Relaxed structures from a DFT study of atomic H adsorbed on Al/Rh-terminated RhAl(110) precovered with 4.9 AlCl per nm²

They can include metastable forms and reference structures, such as a clean host or a free molecule. Learned potentials proposed many of the starting structures, and made any amorphous part.

A slab (Al37Cl5HRh32), relaxed in rev-vdW-DF2 with the first 32 atoms held:
75
Lattice="10.3569 0 0 -3.4523 9.7646 0 0 0 22.5" pbc="T T F"
Rh 0.863 1.221 6
Al 3.452 1.221 6
Rh 6.042 1.221 6
Al 8.631 1.221 6
Al 0 3.662 6
Rh 2.589 3.662 6
Al 5.178 3.662 6
Rh 7.768 3.662 6
Rh -0.863 6.103 6
Al 1.726 6.103 6
Rh 4.315 6.103 6
Al 6.905 6.103 6
Al -1.726 8.544 6
Rh 0.863 8.544 6
Al 3.452 8.544 6
Rh 6.042 8.544 6
Al 0 0 8.114
Rh 2.589 0 8.114
Al 5.178 0 8.114
Rh 7.768 0 8.114
Rh -0.863 2.441 8.114
Al 1.726 2.441 8.114
Rh 4.315 2.441 8.114
Al 6.905 2.441 8.114
Al -1.726 4.882 8.114
Rh 0.863 4.882 8.114
Al 3.452 4.882 8.114
Rh 6.042 4.882 8.114
Rh -2.589 7.324 8.114
Al 0 7.324 8.114
Rh 2.589 7.324 8.114
Al 5.179 7.324 8.114
Rh 0.863 1.205 10.183
Al 3.457 1.226 10.232
Al 8.611 1.204 10.233
Al -0.002 3.668 10.201
Rh 2.633 3.654 10.213
Rh 7.719 3.674 10.211
Rh -0.869 6.128 10.19
Al 1.744 6.126 10.226
Rh 4.364 6.073 10.242
Al 6.9 6.102 10.23
Al -1.727 8.547 10.224
Al 3.445 8.532 10.24
Rh 6.075 8.518 10.233
Rh 0.818 8.579 10.228
Rh 6.016 1.236 10.255
Al 5.177 3.66 10.28
Al 1.68 2.468 12.219
Al -1.697 4.872 12.219
Rh 2.568 7.319 12.245
Rh -0.857 2.482 12.273
Rh 0.846 4.857 12.278
Rh 4.261 9.738 12.31
Rh 2.523 0.035 12.408
Al 10.271 0.076 12.367
Al 6.975 2.398 12.41
Al 3.363 4.933 12.418
Rh -2.549 7.317 12.4
Al 0.068 7.261 12.411
Al 5.127 7.366 12.413
Al 1.735 9.711 12.424
Rh 4.303 2.419 12.536
Rh 6.034 4.919 12.544
H 4.744 8.94 13.688
Al -0.004 3.672 14.232
Al 3.095 1.367 14.407
Al 5.166 3.668 14.413
Al 7.245 5.978 14.399
Al -1.74 8.554 14.353
Cl 1.471 2.618 15.742
Cl -1.487 4.725 15.737
Cl 7.177 7.63 16.046
Cl -0.303 9.477 16.054
Cl 5.169 3.653 16.544

A slab (Al37Cl5HRh32), relaxed in rev-vdW-DF2 with the first 32 atoms held:
75
Lattice="10.3569 0 0 -3.4523 9.7646 0 0 0 22.5" pbc="T T F"
Rh 0.863 1.221 6
Al 3.452 1.221 6
Rh 6.042 1.221 6
Al 8.631 1.221 6
Al 0 3.662 6
Rh 2.589 3.662 6
Al 5.178 3.662 6
Rh 7.768 3.662 6
Rh -0.863 6.103 6
Al 1.726 6.103 6
Rh 4.315 6.103 6
Al 6.905 6.103 6
Al -1.726 8.544 6
Rh 0.863 8.544 6
Al 3.452 8.544 6
Rh 6.042 8.544 6
Al 0 0 8.114
Rh 2.589 0 8.114
Al 5.178 0 8.114
Rh 7.768 0 8.114
Rh -0.863 2.441 8.114
Al 1.726 2.441 8.114
Rh 4.315 2.441 8.114
Al 6.905 2.441 8.114
Al -1.726 4.882 8.114
Rh 0.863 4.882 8.114
Al 3.452 4.882 8.114
Rh 6.042 4.882 8.114
Rh -2.589 7.324 8.114
Al 0 7.324 8.114
Rh 2.589 7.324 8.114
Al 5.179 7.324 8.114
Rh 0.869 1.232 10.215
Al 3.464 1.218 10.232
Rh 6.049 1.22 10.216
Al 8.617 1.218 10.226
Rh 7.8 3.637 10.228
Al 0.003 3.668 10.237
Rh 2.572 3.679 10.231
Al 5.197 3.682 10.243
Rh -0.852 6.09 10.232
Al 1.73 6.102 10.235
Rh 4.301 6.115 10.203
Al 6.89 6.09 10.221
Al -1.724 8.534 10.226
Al 3.447 8.544 10.23
Rh 6.03 8.53 10.196
Rh 0.847 8.558 10.221
Al -3.423 9.732 12.206
Rh 7.802 0.028 12.34
Al 1.74 2.447 12.321
Rh 4.304 2.398 12.303
Rh 6.091 4.943 12.291
Al 8.602 4.909 12.345
Al -0.002 7.334 12.33
Rh 2.563 7.268 12.326
Rh -0.854 2.439 12.443
Al 6.836 2.487 12.436
Al 3.542 4.835 12.396
Rh -2.583 7.339 12.365
Al 5.114 7.353 12.437
Al 1.796 9.713 12.393
Rh -0.861 9.757 12.446
Rh 0.854 4.876 12.489
H 6.604 6.368 13.391
Al 8.84 0.906 14.281
Al 3.544 1.361 14.292
Al -0.062 3.683 14.369
Al 1.848 6.245 14.359
Al -1.838 8.527 14.379
Cl 6.808 9.591 15.761
Cl -0.7 7.519 15.915
Cl 2.531 5.91 16.325
Cl 3.406 1.537 16.385
Cl -0.467 3.503 16.436

A slab (Al37Cl5HRh32), relaxed in rev-vdW-DF2 with the first 32 atoms held:
75
Lattice="10.3569 0 0 -3.4523 9.7646 0 0 0 22.5" pbc="T T F"
Rh 0.863 1.221 6
Al 3.452 1.221 6
Rh 6.042 1.221 6
Al 8.631 1.221 6
Al 0 3.662 6
Rh 2.589 3.662 6
Al 5.178 3.662 6
Rh 7.768 3.662 6
Rh -0.863 6.103 6
Al 1.726 6.103 6
Rh 4.315 6.103 6
Al 6.905 6.103 6
Al -1.726 8.544 6
Rh 0.863 8.544 6
Al 3.452 8.544 6
Rh 6.042 8.544 6
Al 0 0 8.114
Rh 2.589 0 8.114
Al 5.178 0 8.114
Rh 7.768 0 8.114
Rh -0.863 2.441 8.114
Al 1.726 2.441 8.114
Rh 4.315 2.441 8.114
Al 6.905 2.441 8.114
Al -1.726 4.882 8.114
Rh 0.863 4.882 8.114
Al 3.452 4.882 8.114
Rh 6.042 4.882 8.114
Rh -2.589 7.324 8.114
Al 0 7.324 8.114
Rh 2.589 7.324 8.114
Al 5.179 7.324 8.114
Rh 0.847 1.234 10.221
Al 3.447 1.22 10.23
Rh 6.03 1.207 10.196
Al 8.632 1.21 10.226
Al 0.012 3.659 10.232
Rh 2.597 3.661 10.216
Al 5.165 3.659 10.226
Rh 7.773 3.673 10.215
Rh -0.88 6.12 10.231
Al 1.744 6.123 10.243
Rh 4.348 6.078 10.228
Al 6.907 6.109 10.237
Al -1.723 8.543 10.235
Al 3.437 8.531 10.221
Rh 6.053 8.531 10.232
Rh 0.849 8.556 10.203
Al 6.934 2.409 12.206
Al -0.002 0.011 12.331
Rh 4.35 2.469 12.339
Rh 0.851 4.839 12.303
Al -1.713 4.888 12.319
Rh 2.639 7.384 12.291
Al 5.15 7.35 12.346
Rh -0.889 9.709 12.325
Al 5.114 0.029 12.437
Rh 7.774 0.016 12.366
Al 1.795 2.39 12.394
Rh 9.495 2.433 12.447
Al 3.383 4.928 12.435
Rh 6.051 4.881 12.444
Al 0.091 7.276 12.396
Rh 7.76 7.317 12.49
H 3.151 8.81 13.392
Al 5.386 3.347 14.281
Al 0.085 3.805 14.292
Al 8.515 1.205 14.38
Al 6.845 6.124 14.37
Al -1.601 8.685 14.358
Cl 6.801 2.268 15.761
Cl 9.647 0.2 15.921
Cl -0.922 8.365 16.327
Cl -0.074 3.995 16.382
Cl 6.449 5.946 16.438

A slab (Al37Cl5HRh32), relaxed in rev-vdW-DF2 with the first 32 atoms held:
75
Lattice="10.3569 0 0 -3.4523 9.7646 0 0 0 22.5" pbc="T T F"
Rh 0.863 1.221 6
Al 3.452 1.221 6
Rh 6.042 1.221 6
Al 8.631 1.221 6
Al 0 3.662 6
Rh 2.589 3.662 6
Al 5.178 3.662 6
Rh 7.768 3.662 6
Rh -0.863 6.103 6
Al 1.726 6.103 6
Rh 4.315 6.103 6
Al 6.905 6.103 6
Al -1.726 8.544 6
Rh 0.863 8.544 6
Al 3.452 8.544 6
Rh 6.042 8.544 6
Al 0 0 8.114
Rh 2.589 0 8.114
Al 5.178 0 8.114
Rh 7.768 0 8.114
Rh -0.863 2.441 8.114
Al 1.726 2.441 8.114
Rh 4.315 2.441 8.114
Al 6.905 2.441 8.114
Al -1.726 4.882 8.114
Rh 0.863 4.882 8.114
Al 3.452 4.882 8.114
Rh 6.042 4.882 8.114
Rh -2.589 7.324 8.114
Al 0 7.324 8.114
Rh 2.589 7.324 8.114
Al 5.179 7.324 8.114
Rh 0.867 1.218 10.248
Al 3.452 1.22 10.243
Rh 6.024 1.223 10.238
Al 8.628 1.216 10.238
Rh 2.615 3.646 10.228
Rh 7.79 3.648 10.221
Al -0.002 3.665 10.229
Al 5.173 3.664 10.224
Rh -0.859 6.101 10.199
Al 1.742 6.122 10.24
Rh 4.324 6.096 10.196
Al 6.902 6.106 10.21
Al -1.722 8.54 10.222
Al 3.449 8.526 10.218
Rh 6.027 8.549 10.208
Rh 0.831 8.57 10.225
Al 6.917 2.446 12.307
Al 1.722 2.459 12.314
Rh 0.829 4.846 12.3
Rh 6.003 4.858 12.29
Rh -2.562 7.353 12.284
Rh 2.665 7.378 12.287
Al 6.906 9.741 12.318
Rh 7.79 0.004 12.376
Al 3.384 4.948 12.407
Al 8.559 4.943 12.38
Al 0.088 7.256 12.376
Al 5.231 7.292 12.446
Al 1.738 9.746 12.359
Rh 4.321 2.437 12.48
Rh 9.486 2.44 12.479
Rh -0.847 9.747 12.486
H 3.154 8.775 13.4
Al 8.627 1.118 14.335
Al 5.361 3.808 14.307
Al 0.057 3.873 14.319
Al -1.792 8.296 14.312
Al 3.361 1.28 14.375
Cl 5.899 3.778 16.335
Cl 8.673 0.688 16.382
Cl 2.917 1.616 16.398
Cl -0.1 4.137 16.391
Cl -1.769 7.923 16.372

A slab (Al37Cl5HRh32), relaxed in rev-vdW-DF2 with the first 32 atoms held:
75
Lattice="10.3569 0 0 -3.4523 9.7646 0 0 0 22.5" pbc="T T F"
Rh 0.863 1.221 6
Al 3.452 1.221 6
Rh 6.042 1.221 6
Al 8.631 1.221 6
Al 0 3.662 6
Rh 2.589 3.662 6
Al 5.178 3.662 6
Rh 7.768 3.662 6
Rh -0.863 6.103 6
Al 1.726 6.103 6
Rh 4.315 6.103 6
Al 6.905 6.103 6
Al -1.726 8.544 6
Rh 0.863 8.544 6
Al 3.452 8.544 6
Rh 6.042 8.544 6
Al 0 0 8.114
Rh 2.589 0 8.114
Al 5.178 0 8.114
Rh 7.768 0 8.114
Rh -0.863 2.441 8.114
Al 1.726 2.441 8.114
Rh 4.315 2.441 8.114
Al 6.905 2.441 8.114
Al -1.726 4.882 8.114
Rh 0.863 4.882 8.114
Al 3.452 4.882 8.114
Rh 6.042 4.882 8.114
Rh -2.589 7.324 8.114
Al 0 7.324 8.114
Rh 2.589 7.324 8.114
Al 5.179 7.324 8.114
Rh 0.885 1.227 10.189
Al 3.453 1.221 10.226
Rh 6.023 1.212 10.187
Al 8.632 1.22 10.202
Rh 2.626 3.637 10.232
Al 0.016 3.693 10.237
Al 5.183 3.661 10.229
Rh 7.747 3.701 10.213
Rh -0.905 6.137 10.245
Al 1.727 6.102 10.235
Rh 4.356 6.072 10.245
Al -1.731 8.545 10.225
Al 3.438 8.512 10.237
Rh 6.065 8.503 10.214
Rh 0.825 8.569 10.232
Al 6.904 6.102 10.277
Al 10.329 0.033 12.218
Al 6.939 2.405 12.218
Rh 7.795 0.015 12.279
Rh 9.47 2.424 12.279
Rh 0.907 4.915 12.293
Rh 2.571 7.268 12.295
Rh 2.553 0.045 12.407
Rh 4.363 2.39 12.408
Al 1.639 2.502 12.406
Al -1.64 4.827 12.408
Al 3.434 4.872 12.394
Al 0.012 7.335 12.375
Al 5.1 7.376 12.416
Al 1.821 9.698 12.397
Rh 6.029 4.861 12.535
Rh -2.569 7.337 12.534
H 1.367 6.368 13.398
Al 8.634 1.218 14.232
Al 3.46 1.213 14.359
Al 5.434 3.372 14.405
Al 6.916 6.096 14.41
Al -1.973 8.826 14.402
Cl 10.122 0.175 15.74
Cl 7.15 2.261 15.743
Cl -0.39 9.311 16.05
Cl 3.853 2.875 16.053
Cl 6.927 6.095 16.541

A slab (Al37Cl5Rh32), relaxed in rev-vdW-DF2 with the first 32 atoms held:
74
Lattice="10.3569 0 0 -3.4523 9.7646 0 0 0 22.5" pbc="T T F"
Rh 0.863 1.221 6
Al 3.452 1.221 6
Rh 6.042 1.221 6
Al 8.631 1.221 6
Al 0 3.662 6
Rh 2.589 3.662 6
Al 5.178 3.662 6
Rh 7.768 3.662 6
Rh -0.863 6.103 6
Al 1.726 6.103 6
Rh 4.315 6.103 6
Al 6.905 6.103 6
Al -1.726 8.544 6
Rh 0.863 8.544 6
Al 3.452 8.544 6
Rh 6.042 8.544 6
Al 0 0 8.114
Rh 2.589 0 8.114
Al 5.178 0 8.114
Rh 7.768 0 8.114
Rh -0.863 2.441 8.114
Al 1.726 2.441 8.114
Rh 4.315 2.441 8.114
Al 6.905 2.441 8.114
Al -1.726 4.882 8.114
Rh 0.863 4.882 8.114
Al 3.452 4.882 8.114
Rh 6.042 4.882 8.114
Rh -2.589 7.324 8.114
Al 0 7.324 8.114
Rh 2.589 7.324 8.114
Al 5.179 7.324 8.114
Rh 0.867 1.236 10.21
Al 3.463 1.219 10.234
Rh 6.048 1.217 10.216
Al 8.614 1.218 10.23
Rh 7.808 3.634 10.227
Al -0.002 3.671 10.246
Rh 2.57 3.679 10.231
Al 5.197 3.683 10.239
Rh -0.844 6.083 10.221
Al 1.732 6.103 10.242
Rh 4.294 6.117 10.199
Al 6.881 6.085 10.238
Al -1.722 8.535 10.218
Al 3.454 8.538 10.24
Rh 6.025 8.54 10.182
Rh 0.853 8.558 10.216
Al -3.422 9.732 12.202
Rh 7.803 0.019 12.341
Al 1.733 2.448 12.322
Rh 4.302 2.397 12.301
Rh 6.037 4.897 12.263
Al -0.007 7.335 12.317
Rh 2.575 7.269 12.334
Rh -2.578 7.362 12.291
Rh 2.597 0.002 12.436
Rh -0.861 2.441 12.444
Al 6.837 2.48 12.442
Al 3.526 4.835 12.414
Al 8.546 4.953 12.399
Al 1.795 9.708 12.401
Rh 0.847 4.881 12.488
Al 5.188 7.321 12.521
Al 8.847 0.899 14.282
Al 3.526 1.35 14.289
Al -1.889 8.448 14.344
Al -0.087 3.697 14.367
Al 1.808 6.269 14.369
Cl 6.817 9.593 15.759
Cl -0.635 7.534 15.868
Cl 2.529 5.891 16.315
Cl 3.384 1.566 16.376
Cl -0.488 3.508 16.434
